With PET-OMat-S+D3(BJ) (machine-learned potential), we obtain for TeSe2 in C2 (remark: doubtful: it relaxed to a cell whose proportions differ from the given one's by over 8%) a cell volume per atom of 27 Å^3/atom.
Calculations on Ba3SiSe5 in I4/mcm with PBEsol yield a softest optical mode frequency at q = 0 (negative if unstable) of 39.44 1/cm.
Calculations on BaZn2MgSi2O8 in P-3 with LDA yield an E_form of -2.9 eV per atom.
Calculations on SrTi2C2 in I4/mmm (using the SrMn2C2 cell parameters) with MACE-MPA-0 (machine-learned potential) yield a softest optical mode frequency at q = 0 (negative if unstable) of 59.19 1/cm.
Calculations on TiSiC2 in R3m (+1% uniaxial strain along [0001]) with PBEsol yield a strain energy Es of 1.114 meV/atom and a uniaxial stress (+ tensile, − compressive) of 3.264 GPa.
Calculations on Y2SbSe in P4/mmm with SCAN yield a computed bandgap of 0.0 eV.
Calculations on Al5P2AsSb2 in R3m with MGGAC yield a hole effective mass (harmonic mean over directions) of 0.356 m_e.
Calculations on CoNi3Cu2Sn2 in Fmmm with SCAN+rVV10 yield a computed bandgap of 0.0 eV.
With BEEF-vdW, we obtain for Zn2Cd4SeTe5 in P3m1 (-1.5% biaxial strain in the (0001) plane) a cell volume per atom of 33 Å^3/atom.
Calculations on AlB2-type hafnium diboride (+1% strain applied along the [1-100] axis) with SOGGA (remark: without LO-TO splitting) yield a highest phonon wavenumber at q = 0 (without LO–TO splitting) of 830 1/cm.
Calculations on Zr4NiPd in I422 with PBEsol yield a bulk modulus K of 133 GPa.
Calculations on TiAs (titanium monoarsenide) in P-6m2 ((0001)-plane biaxial strain: -2%) with PBEsol yield a softest optical mode frequency at q = 0 (negative if unstable) of 258.7 1/cm.
With HSE06, we obtain for B2 IrAl in Pm-3m (uniaxial ε_[001] = -2.25%, ε⊥ = 0) a computed bandgap of 0.0 eV.
Calculations on Ba4CaSe5 in R-3m with r²SCAN yield an E_form of -2.3 eV per atom.
Calculations on LiBaN in P42/mmc with r²SCAN yield a cell volume per atom of 21 Å^3/atom.
With r²SCAN, we obtain for YIn2Te2S2 in Cm an avg. NN distance at the Y site (3 neighbors) of 2.730 Å.
Calculations on MgLu2Al7 in P-4m2 with r²SCAN yield a cell volume per atom of 20 Å^3/atom.
Calculations on K2SnPbF6 in Pm with PET-MAD-S 1.6+D3(BJ) (machine-learned potential) (remark: doubtful: the cell and its end members may not have kept one structure) yield a ΔE_mix vs. P21/m KSnF3 and P21/m KPbF3 of 1.253 meV/atom.
Calculations on Al4TiO8 in C2/m with RS-DDH yield a computed bandgap of 5.3 eV.
Calculations on RbMgSbI6 in P312 with HSE06 yield a softest optical mode frequency at q = 0 (negative if unstable) of 24.24 1/cm.
Calculations on Ca3In6BiSb2 in C2/m with PET-OMat-S (machine-learned potential) yield a softest optical mode frequency at q = 0 (negative if unstable) of -27.40 1/cm.
With WC, we obtain for CoIrSi4 in R-3m a DOS near EF (about ±0.2 eV) of 0.341 states/eV per atom.
With optPBE-vdW, we obtain for KBaAs in P63/mmc an electron effective mass m* of 0.19 m_e.
Calculations on Ni6Ge2Si in P-6 with PBEsol yield an E_form of -0.4 eV per atom.